| compound | symmetry | system | theory | result |
|---|---|---|---|---|
| FeB-type MnB | Pnma, orthorhombic | - | TM | DOS within ~0.2 eV of E$_F$ 0.426 states/eV per atom; spin polarization near the Fermi level 30.25 %; maximum local spin moment 2.017 μB |
| Pd3In | Pmm2 | on the lattice of Pd3Ag | HSEsol+SOC | DOS within ~0.2 eV of E$_F$ 0.378 states/eV per atom; average electron speed at the Fermi level 6.334 10⁵ m/s |
| TiNi2Sn | Fm-3m | - | DFT-LDA | DOS within ~0.2 eV of E$_F$ 0.638 states/eV per atom; average electron speed at the Fermi level 3.120 10⁵ m/s |
| tetragonal Y$_2$SbO$_2$ | I4/mmm, tetragonal | on the lattice of Y2BiO2 | SCAN+rVV10 | DOS within ~0.2 eV of E$_F$ 0.125 states/eV per atom |
| orthorhombic ordered ZrTa$_{0.5}$Nb$_{0.5}$Ge | Immm, orthorhombic | -3% biaxial strain in the (001) plane | hybrid DFT (HSE06) | DOS within ~0.2 eV of E$_F$ 0.343 states/eV per atom; strain-induced change in total energy 39.12 meV per atom; direction-averaged in-plane stress σ$_{ip}$ (positive for tension) -11.82 GPa |
| SrPdAuSi2 | I-4m2 | +1.2% uniaxial strain along [110] | DFT (PBEsol) | DOS within ~0.2 eV of E$_F$ 0.445 states/eV per atom; strain-induced change in total energy 0.603 meV per atom; uniaxial stress (+ tensile, − compressive) 0.911 GPa |
| monoclinic ordered LaP$_{0.25}$As$_{0.25}$Sb$_{0.5}$ | P2/m, monoclinic | +0.5% uniaxial strain along [001] | hybrid DFT (HSE06) | DOS within ~0.2 eV of E$_F$ 0.058 states/eV per atom; strain-induced change in total energy 0.194 meV per atom; uniaxial stress (+ tensile, − compressive) 0.416 GPa |
| orthorhombic Cu$_5$Al$_3$ | Cmmm, orthorhombic | - | DFT (PBEsol) | DOS within ~0.2 eV of E$_F$ 0.178 states/eV per atom; G$_{Hill}$ 60.31 GPa; polycrystalline Young's modulus (Hill) 158.4 GPa; Poisson's ratio (Hill) 0.313; longitudinal wave speed c$_L$ in a polycrystal 5.770 km/s; polycrystalline shear wave velocity 3.009 km/s |
| tetragonal Hf$_2$MnFeRu$_4$ | I4/mmm, tetragonal | on the lattice of Ta2MnFeRu4 | DFT (r2SCAN) | DOS within ~0.2 eV of E$_F$ 0.526 states/eV per atom; spin polarization near the Fermi level 63.92 %; maximum local spin moment 3.660 μB |
| tetragonal Sr$_2$CaInC | P4/mmm, tetragonal | - | hybrid DFT (HSE06) | DOS within ~0.2 eV of E$_F$ 1.078 states/eV per atom; G$_{Hill}$ 16.57 GPa; polycrystalline Young's modulus (Hill) 42.71 GPa; C$_{11}$ 65.13 GPa; C$_{12}$ 13.20 GPa; C$_{13}$ 17.95 GPa |
| hcp Cd | - | at 1.5 GPa | optB86b-vdW | DOS within ~0.2 eV of E$_F$ 0.244 states/eV per atom; average electron speed at the Fermi level 13.19 10⁵ m/s; orientationally averaged unscreened plasma frequency 7.953 eV; free-carrier plasma energy in the ab plane 7.642 eV; ħω_p,c 8.540 eV; ρ$_{0λ}$ averaged over transport directions 12.11 10⁻¹⁶ Ω m² |
| trigonal PdAuNiSn$_2$ | P3m1, trigonal | +0.5% biaxial strain in the (10-10) plane | SCAN | DOS within ~0.2 eV of E$_F$ 0.376 states/eV per atom |
| monoclinic Sn$_4$PbGeSi$_2$ | Cm, monoclinic | - | HSEsol | DOS within ~0.2 eV of E$_F$ 0.039 states/eV per atom |
| cubic Ti$_3$In | Pm$\bar{3}$n, cubic | - | mBEEF | DOS within ~0.2 eV of E$_F$ 1.219 states/eV per atom |
| orthorhombic In$_3$SbP$_2$As$_2$ | Amm2, orthorhombic | - | mTASK | DOS within ~0.2 eV of E$_F$ 0.159 states/eV per atom |
| tetragonal Pd$_4$Zn$_2$CdSn | P4/mmm, tetragonal | - | WC | DOS within ~0.2 eV of E$_F$ 0.391 states/eV per atom |